Zn2Al3 [#71] | optB88-vdW | density of states within about 0.2 eV of the Fermi level: 0.345 states/eV per atom
Bi2InSb3Te9 [#8], ultrathin sheet, 2 layers | PBE+D3(BJ) (remark: doubtful) | ionization potential: 4.97 eV
SnGeO4(010) surface [#65], 6.6 Å film | vdW-DF2 (remark: doubtful: it includes the strain energy of another functional's geometry) | surface energy: 0.78 J/m²
Y4AlGaN6 [#146] | PET-OMat-S+D3(BJ) (machine-learned potential) | elastic constant C44: 65.00 GPa | highest zone-centre vibration of the computed cell: 642.4 cm⁻¹ | energy of mixing from Y2AlN3 and Y2GaN3 in the R3 structure: 3.221 meV/atom | Poisson's ratio (Hill average): 0.366 | longitudinal speed of sound in a polycrystal: 5.940 km/s | transverse speed of sound in a polycrystal: 2.730 km/s
FeB-type titanium monosilicide(100) surface [#62], 9.7 Å film | DFT-PBE (remark: doubtful: it includes the strain energy of another functional's geometry) | surface energy: 2.37 J/m²
NbW [Cmme], (110) surface, 9.2 Å film | DFT-PBE | mean distance to the nearest neighbour: 2.659 Å | distance between the film's outermost nuclei: 7.794 Å | shortest distance between two atoms: 2.539 Å
PtPd(100) surface [#12], 13.7 Å film | PET-OMAD-S (machine-learned potential) | surface energy: 1.62 J/m²
Ru2Pt(010) surface [#71], 7.6 Å film | DFT-PBE | mean distance to the nearest neighbour: 2.621 Å | distance between the film's outermost nuclei: 5.658 Å | shortest distance between two atoms: 2.586 Å